DFT results

Within PET-MAD-S 1.6 (machine-learned potential), MgPd2As [Pnma] is found to have a lowest Γ-point phonon frequency excluding acoustic modes (imaginary reported as negative) of 60.20 cm^-1.

HfTaAu [P4/nmm] was studied in DFT-PBEsol, where its lowest Γ-point phonon frequency excluding acoustic modes (imaginary reported as negative) equals 73.16 cm^-1.

SrCu2Sn [P6_3/mmc] was studied in DFT (r2SCAN), where its lowest Γ-point phonon frequency excluding acoustic modes (imaginary reported as negative) equals 41.69 cm^-1.

WP4 [C2/c] was studied in DFT-PBEsol, where its lowest Γ-point phonon frequency excluding acoustic modes (imaginary reported as negative) equals 122.4 cm^-1.

Within DFT-PBEsol, Sc4Pd2NiZn [R-3m] is found to have a lowest Γ-point phonon frequency excluding acoustic modes (imaginary reported as negative) of 63.96 cm^-1.

Li2ZnGeO4 (lithium zinc germanate) [Pmn2_1] was studied in DFT-PBEsol, where its lowest Γ-point phonon frequency excluding acoustic modes (imaginary reported as negative) equals 92.02 cm^-1.

Ti5In4Ga [P4/mmm] was studied in SevenNet-0 (machine-learned potential), where its lowest Γ-point phonon frequency excluding acoustic modes (imaginary reported as negative) equals 39.58 cm^-1.

Within Stillinger-Weber (force field), Cd5SSe2Te2 [Cm] is found to have a lowest Γ-point phonon frequency excluding acoustic modes (imaginary reported as negative) of 62.64 cm^-1.